Computed values

With AMSET (r²SCAN's bands fitted to HSE06's, with spin-orbit coupling), we obtain for Cs₂Ni₃S₄ (Fmmm) (temperature: 600, bands: hse06, carriers: electrons, doping: 21) a share of polar phonons in the pure crystal's scattering of electrons at 600 K of 98 % and a Seebeck coefficient with 10²¹ electrons per cm³ at 600 K by AMSET of -138 μV/K.
With r²SCAN, we obtain for Pt₂PbBi₃ (Pm) a density of 12.73 g/cm³, an energy above competing phases of -2 meV/atom, a cohesive energy of 3.77 eV/atom and a states at Fermi level of 0.32 per eV per atom.
With r²SCAN+rVV10, we obtain for Rb₂GeTeSe₂ (C2/m) a density of 4.11 g/cm³, an energy above competing phases of 4 meV/atom and a cohesive energy of 3.21 eV/atom.
Calculations on KAg2PS4 (I-42m) (gap: HSE06, wavelength: 1064, thickness: 500) with an independent-particle absorption spectrum (r²SCAN, shifted to HSE06's gap) yield a theoretical height of the onset of absorption above the band gap of 1.15 eV, a spread of the onset of absorption between polarisations of 0.10 eV, an absorption coefficient at 1064 nm of 0.00 per μm, a limiting solar efficiency of a film 500 nm thick of 1.3 %, a refractive index at 1064 nm of 2.33 and a birefringence at 1064 nm of 0.139.
With r²SCAN, we obtain for PbTaS2 (R-3m) a volume of 22.3 Å³/atom.
With HSE06, we obtain for TlPd₃O₄ (Fm-3m) a theoretical band gap of 2.65 eV.
Calculations on KAu3Ge (P4mm) with PBE yield a volume of 24.1 Å³/atom.
Calculations on Zr2PdSb3 (P-4m2) with r²SCAN yield a magnetic moment of 0.00 μB/atom.
With r²SCAN, we obtain for BaRh₂C (P4/mmm) a theoretical band gap of 0.00 eV.
With G0W0 from r²SCAN, we obtain for In₂TeSe₂ (I4₁md) (start: r²SCAN) a least direct gap by G0W0 from r2SCAN of 2.67 eV and an excess of the least direct gap over the band gap by G0W0 from r2SCAN of 0.00 eV.
Calculations on CsKSnClF₃ (Pnma) with r²SCAN+rVV10 yield an energy above competing phases of 35 meV/atom.
With HSE06, on the structure from r²SCAN, we obtain for NaCd(SCN)₃ (P6₃/m) an electronic permittivity in HSE06 of 2.30.